Computed values

compound; symmetry; functional; remark; result; experiment
Ga4SnSb2Se; I-42m; r²SCAN; -; "lattice thermal conductivity along a at 300 K by the Boltzmann equation in r2SCAN 10.33 W/(m K); lattice thermal conductivity along b at 300 K by the Boltzmann equation in r2SCAN 10.33 W/(m K); lattice thermal conductivity along c at 300 K by the Boltzmann equation in r2SCAN 8.71 W/(m K); free path beyond which half of the heat is carried at 300 K by the Boltzmann equation in r2SCAN 129.2 nm; mean lattice thermal conductivity with one isotope of each element at 300 K by the Boltzmann equation in r2SCAN 9.96 W/(m K); share of the heat-carrying phonons' scattering that is by four-phonon collisions at 300 K by the Boltzmann equation in r2SCAN 11.6 %"; -
Rb2ZrTe3; P21/c; r2SCAN+rVV10; -; "lattice thermal conductivity along a at 300 K by the Boltzmann equation in r2SCAN 0.35 W/(m K); lattice thermal conductivity along b at 300 K by the Boltzmann equation in r2SCAN 0.24 W/(m K); lattice thermal conductivity along c at 300 K by the Boltzmann equation in r2SCAN 0.61 W/(m K); free path beyond which half of the heat is carried at 300 K by the Boltzmann equation in r2SCAN 2.1 nm; mean lattice thermal conductivity with one isotope of each element at 300 K by the Boltzmann equation in r2SCAN 0.38 W/(m K); share of the heat-carrying phonons' scattering that is by four-phonon collisions at 300 K by the Boltzmann equation in r2SCAN 13.8 %"; -
Cu2SiS3; Cmc21; r²SCAN; -; "lattice thermal conductivity along a at 300 K by the Boltzmann equation in r2SCAN 5.81 W/(m K); lattice thermal conductivity along b at 300 K by the Boltzmann equation in r2SCAN 5.76 W/(m K); lattice thermal conductivity along c at 300 K by the Boltzmann equation in r2SCAN 6.46 W/(m K); free path beyond which half of the heat is carried at 300 K by the Boltzmann equation in r2SCAN 213.8 nm; mean lattice thermal conductivity with one isotope of each element at 300 K by the Boltzmann equation in r2SCAN 6.04 W/(m K); share of the heat-carrying phonons' scattering that is by four-phonon collisions at 300 K by the Boltzmann equation in r2SCAN 14.2 %"; thermal conductivity = 2.3 W/(m K) (high-temperature allotrope, polycrystal, 298 K), thermal conductivity = 2.3 W/(m K) (high-temperature form, 300 K)
Ca2ScNbO6; P21/c; r²SCAN; -; "lattice thermal conductivity along a at 300 K by the Boltzmann equation in r2SCAN 5.00 W/(m K); lattice thermal conductivity along b at 300 K by the Boltzmann equation in r2SCAN 4.73 W/(m K); lattice thermal conductivity along c at 300 K by the Boltzmann equation in r2SCAN 5.20 W/(m K); free path beyond which half of the heat is carried at 300 K by the Boltzmann equation in r2SCAN 27.3 nm; mean lattice thermal conductivity with one isotope of each element at 300 K by the Boltzmann equation in r2SCAN 5.00 W/(m K); share of the heat-carrying phonons' scattering that is by four-phonon collisions at 300 K by the Boltzmann equation in r2SCAN 10.7 %"; -
HgSnAs2; I-42d; r2SCAN+rVV10; without scattering by electrons; "lattice thermal conductivity along a at 300 K by the Boltzmann equation in r2SCAN 0.97 W/(m K); lattice thermal conductivity along b at 300 K by the Boltzmann equation in r2SCAN 0.97 W/(m K); lattice thermal conductivity along c at 300 K by the Boltzmann equation in r2SCAN 0.96 W/(m K); mean lattice thermal conductivity with one isotope of each element at 300 K by the Boltzmann equation in r2SCAN 0.97 W/(m K); lattice thermal conductivity in its best direction at 300 K by the Boltzmann equation in r2SCAN 0.97 W/(m K)"; -
calcite-type cadmium carbonate; -; r²SCAN; -; "lattice thermal conductivity along a at 300 K by the Boltzmann equation in r2SCAN 4.48 W/(m K); lattice thermal conductivity along b at 300 K by the Boltzmann equation in r2SCAN 4.48 W/(m K); lattice thermal conductivity along c at 300 K by the Boltzmann equation in r2SCAN 4.10 W/(m K); free path beyond which half of the heat is carried at 300 K by the Boltzmann equation in r2SCAN 16.1 nm; mean lattice thermal conductivity with one isotope of each element at 300 K by the Boltzmann equation in r2SCAN 4.40 W/(m K); share of the heat-carrying phonons' scattering that is by four-phonon collisions at 300 K by the Boltzmann equation in r2SCAN 16.2 %"; -
RbK2Au3P2; R-3m; r2SCAN+rVV10; -; "lattice thermal conductivity along a at 300 K by the Boltzmann equation in r2SCAN 0.76 W/(m K); lattice thermal conductivity along b at 300 K by the Boltzmann equation in r2SCAN 0.76 W/(m K); lattice thermal conductivity along c at 300 K by the Boltzmann equation in r2SCAN 0.78 W/(m K); free path beyond which half of the heat is carried at 300 K by the Boltzmann equation in r2SCAN 13.9 nm; mean lattice thermal conductivity with one isotope of each element at 300 K by the Boltzmann equation in r2SCAN 0.77 W/(m K); share of the heat-carrying phonons' scattering that is by four-phonon collisions at 300 K by the Boltzmann equation in r2SCAN 18.4 %"; -
CdBeO2; I-42d; r²SCAN; -; "lattice thermal conductivity along a at 300 K by the Boltzmann equation in r2SCAN 9.13 W/(m K); lattice thermal conductivity along b at 300 K by the Boltzmann equation in r2SCAN 9.13 W/(m K); lattice thermal conductivity along c at 300 K by the Boltzmann equation in r2SCAN 8.26 W/(m K); free path beyond which half of the heat is carried at 300 K by the Boltzmann equation in r2SCAN 67.3 nm; mean lattice thermal conductivity with one isotope of each element at 300 K by the Boltzmann equation in r2SCAN 9.05 W/(m K); share of the heat-carrying phonons' scattering that is by four-phonon collisions at 300 K by the Boltzmann equation in r2SCAN 7.0 %"; -
ordered Mg0.25Cd0.25Zn0.5O; I-42m; r²SCAN; -; "lattice thermal conductivity along a at 300 K by the Boltzmann equation in r2SCAN 15.40 W/(m K); lattice thermal conductivity along b at 300 K by the Boltzmann equation in r2SCAN 15.40 W/(m K); lattice thermal conductivity along c at 300 K by the Boltzmann equation in r2SCAN 11.83 W/(m K); free path beyond which half of the heat is carried at 300 K by the Boltzmann equation in r2SCAN 114.3 nm; mean lattice thermal conductivity with one isotope of each element at 300 K by the Boltzmann equation in r2SCAN 14.87 W/(m K); share of the heat-carrying phonons' scattering that is by four-phonon collisions at 300 K by the Boltzmann equation in r2SCAN 9.1 %"; -
calcium selenite; P21/c; r²SCAN; -; "lattice thermal conductivity along a at 300 K by the Boltzmann equation in r2SCAN 2.19 W/(m K); lattice thermal conductivity along b at 300 K by the Boltzmann equation in r2SCAN 3.39 W/(m K); lattice thermal conductivity along c at 300 K by the Boltzmann equation in r2SCAN 3.06 W/(m K); free path beyond which half of the heat is carried at 300 K by the Boltzmann equation in r2SCAN 16.7 nm; mean lattice thermal conductivity with one isotope of each element at 300 K by the Boltzmann equation in r2SCAN 2.94 W/(m K); share of the heat-carrying phonons' scattering that is by four-phonon collisions at 300 K by the Boltzmann equation in r2SCAN 9.8 %"; -
columbite-type cadmium metaniobate; -; r²SCAN; -; "lattice thermal conductivity along a at 300 K by the Boltzmann equation in r2SCAN 3.79 W/(m K); lattice thermal conductivity along b at 300 K by the Boltzmann equation in r2SCAN 3.08 W/(m K); lattice thermal conductivity along c at 300 K by the Boltzmann equation in r2SCAN 5.52 W/(m K); free path beyond which half of the heat is carried at 300 K by the Boltzmann equation in r2SCAN 30.9 nm; mean lattice thermal conductivity with one isotope of each element at 300 K by the Boltzmann equation in r2SCAN 4.17 W/(m K); share of the heat-carrying phonons' scattering that is by four-phonon collisions at 300 K by the Boltzmann equation in r2SCAN 5.0 %"; -
MgHg2ZnS4; I-4; r2SCAN+rVV10; -; "lattice thermal conductivity along a at 300 K by the Boltzmann equation in r2SCAN 0.87 W/(m K); lattice thermal conductivity along b at 300 K by the Boltzmann equation in r2SCAN 0.87 W/(m K); lattice thermal conductivity along c at 300 K by the Boltzmann equation in r2SCAN 0.82 W/(m K); free path beyond which half of the heat is carried at 300 K by the Boltzmann equation in r2SCAN 12.6 nm; mean lattice thermal conductivity with one isotope of each element at 300 K by the Boltzmann equation in r2SCAN 0.86 W/(m K); share of the heat-carrying phonons' scattering that is by four-phonon collisions at 300 K by the Boltzmann equation in r2SCAN 37.3 %"; -
LaAsP4; P21/m; r²SCAN; -; "lattice thermal conductivity along a at 300 K by the Boltzmann equation in r2SCAN 2.95 W/(m K); lattice thermal conductivity along b at 300 K by the Boltzmann equation in r2SCAN 5.55 W/(m K); lattice thermal conductivity along c at 300 K by the Boltzmann equation in r2SCAN 4.54 W/(m K); free path beyond which half of the heat is carried at 300 K by the Boltzmann equation in r2SCAN 53.2 nm; mean lattice thermal conductivity with one isotope of each element at 300 K by the Boltzmann equation in r2SCAN 4.20 W/(m K); share of the heat-carrying phonons' scattering that is by four-phonon collisions at 300 K by the Boltzmann equation in r2SCAN 5.1 %"; -
NaY(SeO3)2; Pna21; r²SCAN; -; "lattice thermal conductivity along a at 300 K by the Boltzmann equation in r2SCAN 1.01 W/(m K); lattice thermal conductivity along b at 300 K by the Boltzmann equation in r2SCAN 1.00 W/(m K); lattice thermal conductivity along c at 300 K by the Boltzmann equation in r2SCAN 1.70 W/(m K); free path beyond which half of the heat is carried at 300 K by the Boltzmann equation in r2SCAN 12.4 nm; mean lattice thermal conductivity with one isotope of each element at 300 K by the Boltzmann equation in r2SCAN 1.25 W/(m K); share of the heat-carrying phonons' scattering that is by four-phonon collisions at 300 K by the Boltzmann equation in r2SCAN 21.2 %"; -
NaGaO2; Pna21; r²SCAN; -; "lattice thermal conductivity along a at 300 K by the Boltzmann equation in r2SCAN 7.97 W/(m K); lattice thermal conductivity along b at 300 K by the Boltzmann equation in r2SCAN 10.52 W/(m K); lattice thermal conductivity along c at 300 K by the Boltzmann equation in r2SCAN 9.71 W/(m K); free path beyond which half of the heat is carried at 300 K by the Boltzmann equation in r2SCAN 51.8 nm; mean lattice thermal conductivity with one isotope of each element at 300 K by the Boltzmann equation in r2SCAN 9.45 W/(m K); share of the heat-carrying phonons' scattering that is by four-phonon collisions at 300 K by the Boltzmann equation in r2SCAN 8.0 %"; -
ordered GeSe0.5S0.5; Pmc21; r2SCAN+rVV10; -; "lattice thermal conductivity along a at 300 K by the Boltzmann equation in r2SCAN 9.52 W/(m K); lattice thermal conductivity along b at 300 K by the Boltzmann equation in r2SCAN 3.39 W/(m K); lattice thermal conductivity along c at 300 K by the Boltzmann equation in r2SCAN 1.59 W/(m K); free path beyond which half of the heat is carried at 300 K by the Boltzmann equation in r2SCAN 28.0 nm; mean lattice thermal conductivity with one isotope of each element at 300 K by the Boltzmann equation in r2SCAN 5.06 W/(m K); share of the heat-carrying phonons' scattering that is by four-phonon collisions at 300 K by the Boltzmann equation in r2SCAN 10.0 %"; -
ordered In0.75Ga0.25P; P-43m; r2SCAN+rVV10; -; "lattice thermal conductivity along a at 300 K by the Boltzmann equation in r2SCAN 47.47 W/(m K); lattice thermal conductivity along b at 300 K by the Boltzmann equation in r2SCAN 47.47 W/(m K); lattice thermal conductivity along c at 300 K by the Boltzmann equation in r2SCAN 47.47 W/(m K); free path beyond which half of the heat is carried at 300 K by the Boltzmann equation in r2SCAN 450.2 nm; mean lattice thermal conductivity with one isotope of each element at 300 K by the Boltzmann equation in r2SCAN 48.22 W/(m K); share of the heat-carrying phonons' scattering that is by four-phonon collisions at 300 K by the Boltzmann equation in r2SCAN 26.5 %"; -
monoclinic thulium niobate; -; r²SCAN; -; "lattice thermal conductivity along a at 300 K by the Boltzmann equation in r2SCAN 5.73 W/(m K); lattice thermal conductivity along b at 300 K by the Boltzmann equation in r2SCAN 4.25 W/(m K); lattice thermal conductivity along c at 300 K by the Boltzmann equation in r2SCAN 5.52 W/(m K); free path beyond which half of the heat is carried at 300 K by the Boltzmann equation in r2SCAN 20.6 nm; mean lattice thermal conductivity with one isotope of each element at 300 K by the Boltzmann equation in r2SCAN 5.20 W/(m K); share of the heat-carrying phonons' scattering that is by four-phonon collisions at 300 K by the Boltzmann equation in r2SCAN 6.5 %"; -
Ag2CdSnTe3Se; Cm; r2SCAN+rVV10; -; "lattice thermal conductivity along a at 300 K by the Boltzmann equation in r2SCAN 0.80 W/(m K); lattice thermal conductivity along b at 300 K by the Boltzmann equation in r2SCAN 0.78 W/(m K); lattice thermal conductivity along c at 300 K by the Boltzmann equation in r2SCAN 0.66 W/(m K); free path beyond which half of the heat is carried at 300 K by the Boltzmann equation in r2SCAN 15.0 nm; mean lattice thermal conductivity with one isotope of each element at 300 K by the Boltzmann equation in r2SCAN 0.74 W/(m K); share of the heat-carrying phonons' scattering that is by four-phonon collisions in r2SCAN with dispersion forces at 300 K 33.4 %"; -
CdInSbTe; R3m; r2SCAN+rVV10; -; "lattice thermal conductivity along a at 300 K by the Boltzmann equation in r2SCAN 5.47 W/(m K); lattice thermal conductivity along b at 300 K by the Boltzmann equation in r2SCAN 5.47 W/(m K); lattice thermal conductivity along c at 300 K by the Boltzmann equation in r2SCAN 5.23 W/(m K); free path beyond which half of the heat is carried at 300 K by the Boltzmann equation in r2SCAN 102.9 nm; mean lattice thermal conductivity with one isotope of each element at 300 K by the Boltzmann equation in r2SCAN 5.44 W/(m K); share of the heat-carrying phonons' scattering that is by four-phonon collisions at 300 K by the Boltzmann equation in r2SCAN 25.6 %"; -
ordered HgGeAs0.5P1.5; C2; r²SCAN; without scattering by electrons; "lattice thermal conductivity along a at 300 K by the Boltzmann equation in r2SCAN 1.89 W/(m K); lattice thermal conductivity along b at 300 K by the Boltzmann equation in r2SCAN 1.86 W/(m K); lattice thermal conductivity along c at 300 K by the Boltzmann equation in r2SCAN 1.98 W/(m K); mean lattice thermal conductivity with one isotope of each element at 300 K by the Boltzmann equation in r2SCAN 1.89 W/(m K); lattice thermal conductivity in its best direction at 300 K by the Boltzmann equation in r2SCAN 2.00 W/(m K)"; -
Ti8Al4C3O; P-3m1; r²SCAN; "without scattering by electrons; metallic, and in good metals electrons carry most of the heat; the lattice part leaves out scattering by electrons, so may be too high"; "lattice thermal conductivity along a at 300 K by the Boltzmann equation in r2SCAN 27.34 W/(m K); lattice thermal conductivity along b at 300 K by the Boltzmann equation in r2SCAN 27.34 W/(m K); lattice thermal conductivity along c at 300 K by the Boltzmann equation in r2SCAN 9.78 W/(m K); mean lattice thermal conductivity with one isotope of each element at 300 K by the Boltzmann equation in r2SCAN 23.23 W/(m K); lattice thermal conductivity in its best direction at 300 K by the Boltzmann equation in r2SCAN 27.34 W/(m K)"; -
ordered Mg0.5Cd0.5S; P-4m2; r²SCAN; -; "lattice thermal conductivity along a at 300 K by the Boltzmann equation in r2SCAN 13.06 W/(m K); lattice thermal conductivity along b at 300 K by the Boltzmann equation in r2SCAN 13.06 W/(m K); lattice thermal conductivity along c at 300 K by the Boltzmann equation in r2SCAN 9.69 W/(m K); free path beyond which half of the heat is carried at 300 K by the Boltzmann equation in r2SCAN 96.4 nm; mean lattice thermal conductivity with one isotope of each element at 300 K by the Boltzmann equation in r2SCAN 12.29 W/(m K); share of the heat-carrying phonons' scattering that is by four-phonon collisions at 300 K by the Boltzmann equation in r2SCAN 14.3 %"; -
tetragonal LaVO4; I41/amd; r²SCAN; -; "lattice thermal conductivity along a at 300 K by the Boltzmann equation in r2SCAN 7.08 W/(m K); lattice thermal conductivity along b at 300 K by the Boltzmann equation in r2SCAN 7.08 W/(m K); lattice thermal conductivity along c at 300 K by the Boltzmann equation in r2SCAN 9.96 W/(m K); free path beyond which half of the heat is carried at 300 K by the Boltzmann equation in r2SCAN 37.8 nm; mean lattice thermal conductivity with one isotope of each element at 300 K by the Boltzmann equation in r2SCAN 8.05 W/(m K); share of the heat-carrying phonons' scattering that is by four-phonon collisions at 300 K by the Boltzmann equation in r2SCAN 8.0 %"; -